First-principles data

With transition-state theory on rev-vdW-DF2//r2SCAN+rVV10, we obtain for thiophene adsorbed on amorphous HfO2 with 6.7 OH per nm² (1.19 nm² cell, gas at 10 Pa) (remark: not checked against measurements; one patch of a glass that a learned potential made) a log₁₀ of the equilibrium fractional surface coverage of the undissociated molecule at 250 °C, reactions excluded of -6.5.
Calculations on tetraisopropoxohafnium adsorbed on a full inhibitor layer of (dimethylamino)trimethylsilane (bound by SiMe3(NMe2) + H* → SiC3H9* + C2H7N; 2.8 per nm²) on OH-terminated amorphous SiO2 (4.1 OH nm⁻²) (1.45 nm² cell, gas at 10 Pa) with transition-state theory on rev-vdW-DF2//r2SCAN+rVV10 (remark: not checked against measurements; one patch of a glass that a learned potential made; the slab has a lower form; with estimated vibrations) yield a log₁₀ of the equilibrium fractional surface coverage of the undissociated molecule at 250 °C, reactions excluded of -9.5.
With transition-state theory on optB88-vdW//r2SCAN+rVV10, we obtain for trimethylaluminium adsorbed on clean (0001) surface of ruthenium (1.01 nm² cell, gas at 10 Pa) (remark: not checked against measurements) a log₁₀ of the equilibrium fractional surface coverage of the undissociated molecule at 250 °C, reactions excluded of 0.0.
With transition-state theory on HSE06-D3(BJ)//r2SCAN+rVV10, we obtain for TiCl4 adsorbed on a full inhibitor layer of aniline (bound by aniline + OH* → C6H6N* + H2O; 2.7 per nm²), less one molecule per cell, on OH-terminated amorphous TiO2 (4.1 OH nm⁻²) (1.46 nm² cell, gas at 10 Pa) (remark: not checked against measurements; one patch of a glass that a learned potential made; with estimated vibrations) a log₁₀ of the equilibrium fractional surface coverage of the undissociated molecule at 250 °C, reactions excluded of 0.0.
Calculations on tricarbonyl(1,3-cyclohexadiene)ruthenium adsorbed on a full inhibitor layer of acetylacetone (enol) (bound by Hacac + NH2* → C5H7O2* + NH3; 3.4 per nm²) on a-Si3N4 with 4.3 NH2/nm² and 4.3 NH/nm² (1.16 nm² cell, gas at 10 Pa) with transition-state theory on optB88-vdW//r2SCAN+rVV10 (remark: not checked against measurements; one patch of a glass that a learned potential made; the slab has a lower form; with estimated vibrations) yield a log₁₀ of the equilibrium fractional surface coverage of the undissociated molecule at 250 °C, reactions excluded of -7.4.
Calculations on tricarbonyl(trimethylenemethane)ruthenium adsorbed on a full inhibitor layer of 3-hexyne (bound by hexyne → C6H9* + ½ H2; 3.3 per nm²) on clean (110) surface of molybdenum (1.54 nm² cell, gas at 10 Pa) with transition-state theory on r2SCAN+rVV10 (remark: not checked against measurements; with estimated vibrations) yield a log₁₀ of the equilibrium fractional surface coverage of the undissociated molecule at 250 °C, reactions excluded of -9.6.
Calculations on hexamethyldisilazane adsorbed on clean (110) surface of tungsten (1.13 nm² cell, gas at 10 Pa) with transition-state theory on rev-vdW-DF2//r2SCAN+rVV10 (remark: this method missed its lab check on desorption) yield a log₁₀ of the equilibrium fractional surface coverage of the undissociated molecule at 250 °C, reactions excluded of -8.3.
Calculations on TiBr4 adsorbed on Si(100)-(2×1):H with one H per dimer atom (1.18 nm² cell, gas at 10 Pa) with transition-state theory on rev-vdW-DF2//r2SCAN+rVV10 (remark: not checked against measurements) yield a log₁₀ of the equilibrium fractional surface coverage of the undissociated molecule at 250 °C, reactions excluded of -10.0.